Simulation summary

| compound | symmetry | system | functional | remark | result |
|---|---|---|---|---|---|
| zinc-blende InP | F-43m | N on P's site next to a vacancy of P, in the lowest form on its migration path | DFT-r2SCAN | a rival form or path lies close; this method missed its lab check | lowest eigenvalue of the elastic dipole tensor in charge state -1, with the Fermi level at the VBM (positive for lattice expansion) -24.8 eV; intermediate principal value of the force dipole tensor (elastic dipole, positive for dilation of the crystal) in the -1 charge state, E_F at the valence band top -23.7 eV; largest principal value of the elastic dipole tensor in charge state -1 with the Fermi level at the VBM (positive for lattice expansion) -13.0 eV |
| α-quartz SiO2 | P3221 | C on O's site next to Ga on Si's site, in its lowest form at each charge | DFT-HSE06 | the supercell may bias an open shell's anisotropy; not checked against measurements | P_min (q = 0), lowest principal value of the elastic dipole tensor P_ij (P > 0 for expansion) -18.3 eV; intermediate principal elastic dipole component, charge 0 (sign convention: positive = expansive) 2.0 eV; largest eigenvalue of the defect force-dipole tensor at charge 0 (positive when the defect expands the lattice) 14.2 eV |
| gallium nitride | - | defect pair of a F substitutional on N and an In substitutional on Ga, global-minimum configuration found for each charge state | DD-r2SCAN | not checked against measurements | P_min (q = 0), lowest principal value of the elastic dipole tensor P_ij (P > 0 for expansion) 7.2 eV; intermediate principal elastic dipole component, charge 0 (sign convention: positive = expansive) 16.3 eV; largest eigenvalue of the defect force-dipole tensor at charge 0 (positive when the defect expands the lattice) 19.0 eV |
| zinc-blende GaAs | F-43m | Ga on As's site next to a vacancy of As, in its lowest form at each charge | DFT-r2SCAN | - | P_min (q = 0), lowest principal value of the elastic dipole tensor P_ij (P > 0 for expansion) -11.5 eV; intermediate principal elastic dipole component, charge 0 (sign convention: positive = expansive) -2.3 eV; largest eigenvalue of the defect force-dipole tensor at charge 0 (positive when the defect expands the lattice) 3.1 eV |
| rhombohedral lanthanum aluminate | - | defect pair of a F substitutional on O and a Sr substitutional on La, global-minimum configuration found for each charge state | DD-r2SCAN | rough, as the host's stress is far from linear; depends on the cell's size; not checked against measurements | P_min (q = 0), lowest principal value of the elastic dipole tensor P_ij (P > 0 for expansion) -5.4 eV; intermediate principal elastic dipole component, charge 0 (sign convention: positive = expansive) -4.0 eV; largest eigenvalue of the defect force-dipole tensor at charge 0 (positive when the defect expands the lattice) 11.5 eV |
| bixbyite indium oxide | - | defect pair of a F substitutional on O and a Ga substitutional on In, global-minimum configuration found for each charge state | DFT-r2SCAN | not checked against measurements | lowest eigenvalue of the elastic dipole tensor in charge state +1, with the Fermi level at the VBM (positive for lattice expansion) -7.5 eV; intermediate principal value of the force dipole tensor (elastic dipole, positive for dilation of the crystal) in the +1 charge state, E_F at the valence band top -6.3 eV; largest principal value of the elastic dipole tensor in charge state +1 with the Fermi level at the VBM (positive for lattice expansion) -5.9 eV |
| aluminum nitride | - | defect pair of a C substitutional on N and an Y substitutional on Al, global-minimum configuration found for each charge state | DFT-HSE06 | the pair may not be bound; not checked against measurements | lowest eigenvalue of the elastic dipole tensor in charge state -1, with the Fermi level at the VBM (positive for lattice expansion) 7.3 eV; intermediate principal value of the force dipole tensor (elastic dipole, positive for dilation of the crystal) in the -1 charge state, E_F at the valence band top 30.0 eV; largest principal value of the elastic dipole tensor in charge state -1 with the Fermi level at the VBM (positive for lattice expansion) 30.0 eV |
| monoclinic hafnium oxide | P21/c | defect pair of a Lu substitutional on Hf and a Sn substitutional on Hf, global-minimum configuration found for each charge state | HSEsol | the supercell may bias an open shell's anisotropy; not checked against measurements | lowest eigenvalue of the elastic dipole tensor in charge state +1, with the Fermi level at the VBM (positive for lattice expansion) 3.3 eV; intermediate principal value of the force dipole tensor (elastic dipole, positive for dilation of the crystal) in the +1 charge state, E_F at the valence band top 11.7 eV; largest principal value of the elastic dipole tensor in charge state +1 with the Fermi level at the VBM (positive for lattice expansion) 14.7 eV |